Simulation summary

CoSeO3·H2O (P21/c) was studied in r2SCAN+U+rVV10, where its site-averaged Co spin moment (incl. induced contributions) equals 3 Bohr magnetons.
Within r2SCAN+U, Cs2Li2CoO4 (P-1) is found to have a site-averaged Co spin moment (incl. induced contributions) of 5 Bohr magnetons.
NiVSe4 (P2/m, #10) was studied in r²SCAN, where its site-averaged V spin moment (incl. induced contributions) equals 1.37 Bohr magnetons.
Fr2MnPo2 (Ibam, #72) was studied in r²SCAN, where its site-averaged Mn spin moment (incl. induced contributions) equals 4.9 Bohr magnetons.
Within r2SCAN+U, MnSnTeO6 (P-31c, #163) is found to have a site-averaged Mn spin moment (incl. induced contributions) of 5 Bohr magnetons.
Ta4MnNi (I422, #97) was studied in r²SCAN, where its site-averaged Mn spin moment (incl. induced contributions) equals 1.41 Bohr magnetons.
Within r2SCAN+rVV10, C12H20CoN6O8S2 (C2/m) is found to have a site-averaged Co spin moment (incl. induced contributions) of 3 Bohr magnetons.
Within r²SCAN, NaCl-type manganese(II) telluride is found to have a site-averaged Mn spin moment (incl. induced contributions) of 4.75 Bohr magnetons.
Within r²SCAN, Ba4SrFe3O12 (Im-3m, #229) is found to have a site-averaged Fe spin moment (incl. induced contributions) of 3.56 Bohr magnetons.
Within r2SCAN+U, EuAu2Si2 (I4/mmm, #139) is found to have a site-averaged Eu spin moment (incl. induced contributions) of 7.04 Bohr magnetons.
Within r2SCAN+U, BaCoCr2O8 (C2/m, #12) is found to have a site-averaged Co spin moment (incl. induced contributions) of 3 Bohr magnetons.
Within r2SCAN+U, Ra3MnNb2O9 (P-3m1, #164) is found to have a site-averaged Mn spin moment (incl. induced contributions) of 5 Bohr magnetons.
Na2Cr2TiSe6 (C2/m, #12) was studied in r²SCAN, where its site-averaged Cr spin moment (incl. induced contributions) equals 3 Bohr magnetons.
Within r2SCAN+rVV10, CsCdRuBr6 (C2, #5) is found to have a site-averaged Ru spin moment (incl. induced contributions) of 1 Bohr magnetons.
Within r²SCAN, RhPt2Cu (P4/mmm, #123) is found to have a site-averaged Rh spin moment (incl. induced contributions) of 1.1 Bohr magnetons and a site-averaged Pt spin moment (incl. induced contributions) of 0.34 Bohr magnetons.
manganese metal (Im-3m, #229) was studied in r²SCAN, where its site-averaged Mn spin moment (incl. induced contributions) equals 3.76 Bohr magnetons.
Within r2SCAN+U, Ba4MnRuO8 (Cmmm) is found to have a site-averaged Mn spin moment (incl. induced contributions) of 4 Bohr magnetons and a site-averaged Ru spin moment (incl. induced contributions) of 3 Bohr magnetons.
Within r²SCAN, Ba2CaAsO6 (Fm-3m, #225) is found to have a site-averaged O spin moment (incl. induced contributions) of 0.17 Bohr magnetons.
Within r2SCAN+U, K2MnV4O12 (P21/c, #14) is found to have a site-averaged Mn spin moment (incl. induced contributions) of 5 Bohr magnetons.
Within r²SCAN, hexagonal nickel(II) selenide is found to have a site-averaged Ni spin moment (incl. induced contributions) of 1.33 Bohr magnetons.
Within r²SCAN, Cs3AgMn2Cl9 (P-3m1) is found to have a site-averaged Mn spin moment (incl. induced contributions) of 4.49 Bohr magnetons.
Within r²SCAN, NbNi4Pd (F-43m, #216) is found to have a site-averaged Ni spin moment (incl. induced contributions) of 0.21 Bohr magnetons.
Within r²SCAN, MgMnCrS4 (C2/c, #15) is found to have a site-averaged Mn spin moment (incl. induced contributions) of 4 Bohr magnetons and a site-averaged Cr spin moment (incl. induced contributions) of 3 Bohr magnetons.
KCuPO4·H2O (P21/c, #14) was studied in r2SCAN+U, where its site-averaged Cu spin moment (incl. induced contributions) equals 1 Bohr magnetons.